First-principles data

At the r2SCAN+rVV10 level, the hydroxylated anatase TiO2(001) surface bearing 4.7 terminal OH/nm², after 1.6 OH/nm² were substituted by F (1.28 nm² cell) (remark: a rebuilt layer, which a real surface needn't reach; from a provisional projection) shows a mean F-Ti ICOHP for added F bonded to 1 Ti of -5.44 eV and a ⟨ICOBI⟩(F–Ti), added F, CN_Ti = 1 of 0.76.